First-principles data

formula	space group	system	theory	remark	result
Mg3VRh4(110) surface	P4/mmm	t_film = 10.8 Å	DFT-PBEsol	-	density of states within about 0.2 eV of the Fermi level 0.697 states/eV per atom; largest spin moment on one atom 0.000 μB
CaMg3Cu3(0001) surface	P63/m	t_film = 8.4 Å	HSE03	doubtful	density of states within about 0.2 eV of the Fermi level 0.368 states/eV per atom
Ti3Ir2NiInAl2	Amm2	(010) surface, 12.5 Å film	r²SCAN+rVV10	-	density of states within about 0.2 eV of the Fermi level 0.736 states/eV per atom
Y6PSe3S2(010) surface	C2/m	t_film = 17.7 Å	DFT (LDA)	-	density of states within about 0.2 eV of the Fermi level 0.462 states/eV per atom
ZrAu3	Pmmn	-	HISS+SOC	-	density of states within about 0.2 eV of the Fermi level 0.355 states/eV per atom
Rb2NbF2Br4(110) surface	C2/m	t_film = 5.9 Å	DFT-r2SCAN	doubtful: a missing or small moment may come from starting with too little spin, or none	density of states within about 0.2 eV of the Fermi level 0.582 states/eV per atom
Sc2SnN	-	(11-20) film, about 10 Å thick (on the ordered crystal's own axes), with Y for the outermost Sc	DFT-r2SCAN	-	density of states within about 0.2 eV of the Fermi level 0.472 states/eV per atom
Sr2CuGa	R3m	-	WC	-	density of states within about 0.2 eV of the Fermi level 0.734 states/eV per atom; mean Fermi velocity 3.238 10⁵ m/s
MnSeF	P3m1	sheet, 4 layers	rVV10	-	density of states within about 0.2 eV of the Fermi level 0.363 states/eV per atom; spin polarisation near the Fermi level 99.74 %; largest spin moment on one atom 3.796 μB
WRhPtNi	I-4m2	-	DFT-HSE06	-	density of states within about 0.2 eV of the Fermi level 0.380 states/eV per atom; mean Fermi velocity 6.166 10⁵ m/s
IrCo5(010) surface	Cm	t_film = 3.8 Å	DFT-PBEsol	-	density of states within about 0.2 eV of the Fermi level 1.290 states/eV per atom; spin polarisation near the Fermi level -58.65 %; largest spin moment on one atom 1.965 μB
Fe2CoNi(11-20) surface	R3m	t_film = 4.9 Å	r²SCAN+rVV10	doubtful: the cells may differ in a second way, such as a distortion that only some of them made, so their differences needn't come from the stated change	density of states within about 0.2 eV of the Fermi level 0.670 states/eV per atom; spin polarisation near the Fermi level -51.62 %
HfTi2Se	-	(110)-oriented film, about 10 Å thick, orientation given in the ordered crystal's axes, with molybdenum in place of the outermost titanium	DFT-HSE06	-	density of states within about 0.2 eV of the Fermi level 0.434 states/eV per atom
Co3Zn(11-20) surface	R-3m	t_film = 5.0 Å	DFT-PBEsol	-	density of states within about 0.2 eV of the Fermi level 0.973 states/eV per atom; spin polarisation near the Fermi level -66.06 %; largest spin moment on one atom 1.856 μB
Au3Sn2Bi2(110) surface	C2/m	t_film = 8.1 Å	HISS	doubtful	density of states within about 0.2 eV of the Fermi level 0.353 states/eV per atom
C40 NbSi2	-	-	DFT-PBEsol	-	density of states within about 0.2 eV of the Fermi level 0.391 states/eV per atom
MnCoPtGa	F-43m	(110) surface, 4.2 Å film	DFT-PBEsol	-	density of states within about 0.2 eV of the Fermi level 0.768 states/eV per atom; spin polarisation near the Fermi level -25.66 %; largest spin moment on one atom 3.687 μB
Ta3Nb4Co6	R-3m	(10-11) surface, 12.6 Å film	HISS	-	density of states within about 0.2 eV of the Fermi level 0.693 states/eV per atom
Zr4CN3(110) surface	P4/mmm	t_film = 4.6 Å	DFT-HSE06	-	density of states within about 0.2 eV of the Fermi level 0.384 states/eV per atom
Y2RhPd	Fm-3m	-	mBEEF	-	density of states within about 0.2 eV of the Fermi level 0.483 states/eV per atom; mean Fermi velocity 7.042 10⁵ m/s
Co2NiAl3	P3m1	-	DFT-r2SCAN	-	density of states within about 0.2 eV of the Fermi level 0.681 states/eV per atom; spin polarisation near the Fermi level -52.40 %; largest spin moment on one atom 1.695 μB
PdAu4Ag3	I4/mmm	(100) surface, 10.1 Å film	DFT-r2SCAN	-	density of states within about 0.2 eV of the Fermi level 0.244 states/eV per atom
LaAg2Si2(100) surface	I4/mmm	t_film = 4.3 Å	DFT-PBEsol	-	density of states within about 0.2 eV of the Fermi level 0.413 states/eV per atom
Y6ZnSe5(010) surface	C2/m	t_film = 18.2 Å	vdW-DF2	-	density of states within about 0.2 eV of the Fermi level 0.440 states/eV per atom